We ran r2SCAN+rVV10 on K2Ge2Se5 [P21/c] (remark: doubtful) and found that its harmonic average of the effective mass of holes over crystal directions is 1.845 mₑ.
We ran r²SCAN on ZnGa₄As₄S [R3m, rhombohedral] and found that its harmonic average of the effective mass of holes over crystal directions is 0.162 mₑ.